DFT results

MgCd3Hg2Se2Te4 in P1 by DFT (LDA) (remark: doubtful: it includes the strain energy of another functional's geometry) => energy of mixing ΔE_mix (reference states: Cd2HgSeTe2 and Mg2HgSeTe2, both in space group Cm) -3.062 meV per atom